Computed values

OH-covered amorphous SiO2 (4.1 nm⁻²), etch step (*O)2SiF(OH) + HF(g) + NH3(g) → (*O)2SiF2 + H2O(g) + NH3(g) (HF replacing OH, with NH3 as the proton's relay), bonded neighbors of one Si in the initial state: F (1.59 Å), O (1.59 Å), O (1.61 Å), O (1.63 Å), lateral cell area 1.45 nm² by ωB97M-V//r2SCAN+rVV10 (remark: not checked against measurements; one patch of a glass that a learned potential made; one site of one small amorphous model; the reference surface relaxed to a lower form; the surface is metastable, as it has a lower form) => energy of reaction between the separated reactants and the separated products -0.27 eV
monoclinic hafnium(IV) oxide (P2_1/c), La–Si defect pair (La_Hf–Si_Hf), q = -1 by DFT-r2SCAN (remark: such values missed their lab check) => ΔEB(O 1s) w.r.t. perfect bulk (initial-state approx., 1 atom, 4.1 Å from defect center) -0.67 eV
bare (111)-oriented Rh, band of the antisymmetric C-H stretch of CH3 bonded to In (4 modes per cell) at the reacting site after the step InMe3 → InMe2* + Me*, simulation cell of 1.0 nm² by rev-vdW-DF2 (remark: the product may have lower forms) => mean bond distance of the stretching bonds 1.100 Å
α-aluminum(III) oxide, Zn–Cu defect pair (Zn_Al–Cu_i), charge +1, spin 1/2, about C1 symmetry, nucleus: O with 3 Al at 1.85 to 2.03 Å, 1 Cu at 1.96 Å and 1 Zn at 2.13 Å, 1.96 Å from the atom with the most spin by PBEsol on HSE06 geometries (remark: the sign means little, as η is near 1) => ¹⁷O quadrupolar coupling constant CQ -2.29 MHz
pristine Cu2O(111), surface Cu atom (bonded to O; 1.1 Å below the adsorbate-free surface's top heavy atom; one of 4 alike) beside reacted SiHMe3 (split into C3H9Si (on O) and OH (with O from the slab, with no bond to the surface)), θ = 0.81 nm⁻² by HSE06 ΔSCF on r2SCAN+rVV10 geometries (remark: its lab check passed, but had no case like this; another termination may be more stable; the surface is metastable, as it has a lower form; includes a rearrangement of the slab; other products may be lower; less sure for a transition metal in a compound) => Cu 2p3/2 binding energy shift relative to the substrate peak 0.23 eV
layered hexagonal (held flat) GaN with Mg on 8.33% of the cation sites and Ti on 8.33% of the cation sites, clamped to the wurtzite phase's (0001) plane at +2% biaxial strain, one quasi-random Ga40Mg4Ti4N48 cell by HSE06 on r2SCAN+rVV10 geometries (remark: not checked against measurements) => energy relative to the wurtzite film 365.0 meV per formula unit
the reaction Ru(C6H6)(chd)* → Ru(C6H6)* + chd* on Ru(10-11), chd: 1,3-cyclohexadiene by harmonic transition-state theory on RPBE//rev-vdW-DF2 (remark: the path may rise further; only an estimate, as no saddle converged) => log₁₀ of the forward rate constant kf (s⁻¹) at 200 °C -1.9, log₁₀ of the forward rate constant kf (s⁻¹) at 300 °C 0.7, log₁₀ of the forward rate constant kf (s⁻¹) at 400 °C 2.6, base-10 logarithm of the reactive sticking coefficient at 300 °C -16.3
Mo_N in free-standing monolayer h-BN by DFT-HSE06 (remark: the spin is unsure; such sites, shapes and spins missed their lab check) => total spin moment, charge state +1 0.0 μ_B
one excess Sn atom in hydrogenated a-Si with 10% H, average of the lowest-energy sites of the cells by r2SCAN+rVV10 on r2SCAN geometries (remark: not checked against measurements; a learned potential made the glass; a charge between them is left out, as it didn't stay on the guest) => (+2/0) level relative to the valence band maximum 0.26 eV
MgZnO2 (Pmc2₁) with 12.5% Al substitution for Mg (2.6×10²¹ cm⁻³), ordered alloy, periodic array of neutral dopants, at the undoped r2SCAN lattice, site symmetry m by DFT-r2SCAN (remark: not checked against measurements) => average bond length around Al 1.794 Å, distance from Al to its closest neighboring atom 1.792 Å, largest distance from Al to a nearest neighbor 1.796 Å, deviation of the aluminum position from the ideal site 0.02 Å, average first-nearest-neighbor (1NN) distance at the host site prior to substitution 1.964 Å
pre-reaction complex for the gas-phase abstraction reaction GeH4 + O → GeH3 + OH, S = 1 by ωB97X-D3(BJ) => ΔS(298 K, 1 bar) relative to separated reactants -57.7 J/(mol K), sum of Hirshfeld atomic charges Σq over the fragment from reactant 1 -0.02 e, integrated spin density on the atoms of reactant 1 0.03
CH2CHCH(CH2)O_ads on iridium (100) by RPBE//rev-vdW-DF2 (remark: the same calculation in rev-vdW-DF2 missed its lab check) => formation energy relative to CH4(g), H2O(g) and H2(g) 4.68 eV
vacancy on an O site near the interface of nitrided SiO2 with Si(110), distance to interface 1 = 0.6 Å, in a-SiO2, Si coordination number 2 by TASK (remark: one site in one model; shallow levels aren't counted) => stable defect charge state q from VBM to CBM of Si 0.00 e
Rh(CO)2* dissociation to Rh(CO)* and CO* on Al–Rh-terminated RhAl(110) with an adlayer of 11.9 Al atoms nm⁻², A = 1.01 nm² by rev-vdW-DF2 (remark: this method missed its lab check on clean surfaces' barriers; the barrier may be too high, as the path starts above the reactants' lowest state) => reaction barrier measured from the adsorbed reactant 0.61 eV, transition-state destabilization relative to the clean surface, both energies referenced to the gas (positive = less stable) -0.25 eV
bare W(110), C atom (bonded to 2 H and 2 C; one of 2 alike) of intact adsorbed (benzene)(1,3-cyclohexadiene)ruthenium, coverage 0.88 per nm² by PBEsol ΔSCF on r2SCAN+rVV10 geometries (remark: not checked against measurements; partly dissociated, with a bond stretched by over 18%) => core-level C 1s binding-energy shift (relative to C bonded to 2 H and 2 C in gaseous Ru(C6H6)(chd), after adding the adsorbate-free surface's work function) 0.14 eV
ALD surface step HCOOH* + F* → HCOO* + HF* on Mo(321) with 10.8 nm⁻² of preadsorbed F, A = 1.11 nm² by optB88-vdW//rev-vdW-DF2 (remark: the same calculation in rev-vdW-DF2 missed its lab check on clean surfaces' barriers) => transition-state energy relative to the separately adsorbed reactants 0.85 eV, reverse barrier referenced to the products adsorbed separately 0.68 eV
hydroxyl-terminated hexagonal La2O3(0001) with a surface OH density of 10.0 nm⁻², surface O atom (bonded to H and 2 La; donating an H bond to S; 0.1 Å below the adsorbate-free surface's top heavy atom; one of 2 alike) beside reacted H2S (split into SH (on La) and H (on O)), θ = 0.83 nm⁻² by r2SCAN+rVV10 (remark: one of several forms of this termination; the surface is metastable, as it has a lower form; other products may be lower) => d(O–H) 0.97 Å, smallest bond length d(O–La) 2.39 Å, largest bonded O–La distance 2.43 Å, H···S distance of the donated hydrogen bond 2.41 Å
hydroxylated (010) face of beta-Ga2O3 bearing 5.8 terminal and 5.8 bridging OH groups per square nanometer, C atom (in C2H5Ga; bonded to 2 H, C and Ga) of the adsorbed product of the step O-H* + O-GaEt2* → (O)2GaEt* + C2H6 (earlier: GaEt3 binds at O-H and loses Et as C2H6), θ = 0.73 nm⁻² by r2SCAN ΔSCF on r2SCAN+rVV10 geometries (remark: its lab check passed, but had no case like this; the product may have lower forms) => C 1s binding energy (referenced to the vacuum level of the adsorbate-free surface, calibrated to one measured line) 288.58 eV
diffusion of the interstitial N along the coincidence interface of Al3Sc(111) with Ti-terminated TiN(111), domain-matched at 1:4 surface unit cells, 0° twist, TiN carrying strains of -3.4% and -3.4% by DFT-r2SCAN (remark: this method missed its lab check; an idealized interface) => [10-1] migration barrier 1.70 eV, [-12-1] migration barrier 1.70 eV, migration barrier along the easiest direction, referenced to bulk 0.64 eV, migration barrier in the easiest direction minus the bulk's, plus the segregation energy -0.41 eV
Cl in place of Si at the coincident-lattice interface between the Si-terminated (111) face of NiSi2 and the O-terminated (0001) face of α-quartz SiO2, solute on an Si site, 0.7 Å from the interface, 0.88 nm²/solute, 7:4 matched surface cells, rotated 19.1°, SiO2 strained by 2.4%/2.4% by DFT-r2SCAN (remark: not checked against measurements; an idealized interface, with no sites tried inside the SiO2; the partner has distorted; the solute relaxes over 1 Å off that site) => impurity segregation energy with respect to a substitutional lattice site in bulk NiSi2 (negative if bound) -2.93 eV
zirconium(III) nitride (ZrN) (Fm-3m), vanadium atom occupying a Zr lattice site, chemical potentials bounded by the elemental phases or spontaneous vacancy formation, competing compounds not considered by PBEsol on r2SCAN geometries (remark: not checked against measurements) => V impurity formation energy in the Zr-rich limit, referenced to bulk V 1.76 eV, V impurity formation energy in the N-rich limit, referenced to bulk V -1.21 eV
amorphous indium gallium oxide with an atomic In:Ga ratio of 1:2, O atom (bonded to 1 In and 2 Ga; 2.60 Å from the defect) at an O vacancy holding one H (charge -1; as H on metal; the missing O was bonded to 1 In and 3 Ga; nearest metals Ga at 1.4 Å, Ga at 2.0 Å, Ga at 2.3 Å, In at 3.1 Å and Ga at 3.3 Å) by HSE06 on r2SCAN geometries (remark: such values missed their lab check; a learned potential made the glass; metals trap two of the electrons, and in HSE06 such forms are almost never as stable as charge +1) => ¹⁷O quadrupole coupling C_Q (eQV_zz/h) 4.54 MHz
a-InGaZnO4 surface at a coverage of 6.9 OH/nm², band of the O-H stretch of OH bonded to two Zn (one mode per cell) at the reacting site before the step O-H* + SiH3(NiPr2) → O-SiH3* + HNiPr2, simulation cell of 1.2 nm² by r2SCAN+rVV10 (remark: one small patch, and a learned potential made the glass) => mean bond distance of the stretching bonds 0.965 Å, Cartesian interatomic force constant along the bond 48.8 eV/Å²
Rh(cyclo[CCHCHCHCH]) adsorbed on Si-terminated MnP-type RhSi(011) (axes b < a < c) precovered with 15.2 Si per nm², A = 1.58 nm² by r2SCAN+rVV10//rev-vdW-DF2 (remark: the same calculation in rev-vdW-DF2 missed its lab check on clean surfaces; the surface itself rearranges; an adsorbed state may be short-lived) => reaction energy of formation from solid rhodium, gaseous CH4 and gaseous H2 4.51 eV, coverage-induced change in adsorption energy from the clean surface (positive if weaker) -1.20 eV